Calculated properties

The etch step (*Ge)2(*GeH)Si(OH) + HF(g) → (*Ge)2(*GeH)SiF + H2O(g) (HF replacing OH) on OH/H-terminated Si0.5Ge0.5(100) (OH on Si and H on Ge in each dimer, alternating sides of the row) (at the Si that starts bonded to O at 1.66, Ge at 2.39, Ge at 2.39 and Ge at 2.46 Å, whose 1.66 Å bond breaks, 1.22 nm² cell) was studied in transition-state theory on r²SCAN+rVV10 (remark: this method missed its lab check on barriers; one random arrangement of the alloy), where its log base 10 of the number of barrier crossings per second per open site from the gas at 250 °C and 1 Torr equals -2.3, its log base 10 of the number of barrier crossings per second per open site from the gas at 600 °C and 1 Torr equals -0.5, its log₁₀ of the surface reaction rate constant k (s⁻¹) from the adsorbed state at 25 °C equals -6.5, its log₁₀ of the surface reaction rate constant k (s⁻¹) from the adsorbed state at 250 °C equals 1.5 and its log₁₀ of the surface reaction rate constant k (s⁻¹) from the adsorbed state at 600 °C equals 5.8.
Within transition-state theory on ωB97M-V//r²SCAN+rVV10, the reaction O-Mg(C5H5)* + H2O → O-Mg(OH)* + CpH (co-reactant's ligand exchange; following O-H* + MgCp2 → O-Mg(C5H5)* + CpH; the grafted Mg is bonded to one O and one OH of the surface) on SiO2(101) surface (α-cristobalite) bearing 4.9 OH/nm² as single silanols (1.63 nm² cell) (remark: r2SCAN+rVV10 missed its lab check on barriers; the products lie above the transition state) is found to have a decadic logarithm of the rate per available site in 1/s, from the gas phase over the barrier, at 1 Torr and 200 °C of 3.7, a decadic logarithm of the rate per available site in 1/s, from the gas phase over the barrier, at 1 Torr and 300 °C of 3.4, a decadic logarithm of the rate per available site in 1/s, from the gas phase over the barrier, at 1 Torr and 400 °C of 3.2, a log10 k (s⁻¹) for barrier crossing from the adsorbed state, 100 °C of 2.9, a log10 k (s⁻¹) for barrier crossing from the adsorbed state, 200 °C of 5.0 and a log10 k (s⁻¹) for barrier crossing from the adsorbed state, 300 °C of 6.4.
Within transition-state theory on RPBE//r²SCAN+rVV10, the etch step (*Ge)(*GeH)2GeH + HF(g) → (*Ge)(*GeH)2GeF + H2(g) (HF replacing H) on Ge(110), with one H on each top Ge atom (1.36 nm² cell) (remark: r2SCAN+rVV10 missed its lab check on barriers) is found to have a log base 10 of the number of barrier crossings per second per open site from the gas at 25 °C and 1 Torr of -21.1, a log base 10 of the number of barrier crossings per second per open site from the gas at 250 °C and 1 Torr of -10.6 and a log base 10 of the number of barrier crossings per second per open site from the gas at 600 °C and 1 Torr of -4.9.
Within transition-state theory on ωB97M-V//r²SCAN+rVV10, the ligand transfer F* + HCl → Cl* + HF, which hands Cl to a top Si atom (originally bonded to 3 N and 1 F) on β-Si3N4(0001) surface terminated with 6.0 F and 6.0 NH per nm² (1.50 nm² cell) (remark: r2SCAN+rVV10 missed its lab check on barriers) is found to have a log10 of the rate in s⁻¹ at which a free site reacts over the barrier with the gas at 1 Torr, 150 °C of -21.5, a log10 of the rate in s⁻¹ at which a free site reacts over the barrier with the gas at 1 Torr, 250 °C of -16.9, a log10 of the rate in s⁻¹ at which a free site reacts over the barrier with the gas at 1 Torr, 350 °C of -13.8, a log10 k (k in s⁻¹) at 150 °C, starting from the adsorbed state of -14.9, a log10 k (k in s⁻¹) at 250 °C, starting from the adsorbed state of -9.8 and a log10 k (k in s⁻¹) at 350 °C, starting from the adsorbed state of -6.4.
Within transition-state theory on rev-vdW-DF2//r²SCAN+rVV10, the reaction SiH2Cl2(g) → SiHCl2* + H* (dissociative adsorption; SiHCl2 goes to the Ge atom and H to the Si atom) at the two atoms of one dimer (bare Si and bare Ge) on clean Si0.75Ge0.25(001)-2×1, strained to the lattice of Si (−1.0%) (2.36 nm² cell) (remark: r2SCAN+rVV10 missed its lab check on barriers; one random arrangement of the alloy) is found to have a decadic logarithm of the rate per available site in 1/s, from the gas phase over the barrier, at 1 Torr and 400 °C of 0.6, a decadic logarithm of the rate per available site in 1/s, from the gas phase over the barrier, at 1 Torr and 600 °C of 0.8, a decadic logarithm of the rate per available site in 1/s, from the gas phase over the barrier, at 1 Torr and 800 °C of 1.1, a decadic logarithm of the rate per available site in 1/s, from the gas phase over the barrier, at 1 Torr and 1000 °C of 1.2, a log10 k (s⁻¹) for barrier crossing from the adsorbed state, 400 °C of 8.4 and a log10 k (s⁻¹) for barrier crossing from the adsorbed state, 600 °C of 9.2.
Within transition-state theory on rev-vdW-DF2//r²SCAN+rVV10, the reaction B(CH3)3(g) → B(CH3)2* + CH3* (dissociative adsorption) at two neighbouring rebonded atoms at a step's foot (bare Si and bare Si) on otherwise H-saturated Si(001)(2×1) containing rebonded SB steps (4.73 nm² cell) (remark: r2SCAN+rVV10 missed its lab check on barriers) is found to have a decadic logarithm of the rate per available site in 1/s, from the gas phase over the barrier, at 1 Torr and 400 °C of 3.7, a decadic logarithm of the rate per available site in 1/s, from the gas phase over the barrier, at 1 Torr and 600 °C of 2.9, a decadic logarithm of the rate per available site in 1/s, from the gas phase over the barrier, at 1 Torr and 800 °C of 2.5, a decadic logarithm of the rate per available site in 1/s, from the gas phase over the barrier, at 1 Torr and 1000 °C of 2.2, a log10 k (s⁻¹) for barrier crossing from the adsorbed state, 400 °C of 10.4 and a log10 k (s⁻¹) for barrier crossing from the adsorbed state, 600 °C of 10.9.
The reaction H2O → OH* + H* (dissociative adsorption) on Mo(110) with a half-monolayer (2×1) array of O adatoms in 3-fold hollow positions (1.12 nm² cell) was studied in transition-state theory on RPBE//r²SCAN+rVV10 (remark: r2SCAN+rVV10 missed its lab check on barriers), where its decadic logarithm of the rate per available site in 1/s, from the gas phase over the barrier, at 1 Torr and 400 °C equals -0.3.
Within transition-state theory on ωB97M-V//r²SCAN+rVV10, the reaction N2(g) → N2* (addition to dangling bonds; one N atom bonds to each site) at two neighbouring top atoms (bare C and bare C) on otherwise H-saturated 4H-SiC(000-1) (0.98 nm² cell) (remark: r2SCAN+rVV10 missed its lab check on barriers; a spin crossing wasn't calculated; its electronic state is in doubt) is found to have a decadic logarithm of the rate per available site in 1/s, from the gas phase over the barrier, at 1 Torr and 1100 °C of 0.5, a decadic logarithm of the rate per available site in 1/s, from the gas phase over the barrier, at 1 Torr and 1350 °C of 1.0 and a decadic logarithm of the rate per available site in 1/s, from the gas phase over the barrier, at 1 Torr and 1600 °C of 1.4.
The etch step CHF3(g) → CF2 (near the surface, with no covalent bond to it) + F (on 1 Ga) + H (on 1 N) (CHF3 breaking its C-F bond) on bare GaN(10-10) (0.99 nm² cell) was studied in transition-state theory on HSE06-D3(BJ)//r²SCAN+rVV10 (remark: not checked against measurements), where its log base 10 of the number of barrier crossings per second per open site from the gas at 25 °C and 1 Torr equals -0.4, its log base 10 of the number of barrier crossings per second per open site from the gas at 250 °C and 1 Torr equals 0.7, its log base 10 of the number of barrier crossings per second per open site from the gas at 600 °C and 1 Torr equals 1.6, its log₁₀ of the surface reaction rate constant k (s⁻¹) from the adsorbed state at 25 °C equals 3.0, its log₁₀ of the surface reaction rate constant k (s⁻¹) from the adsorbed state at 250 °C equals 7.2 and its log₁₀ of the surface reaction rate constant k (s⁻¹) from the adsorbed state at 600 °C equals 9.6.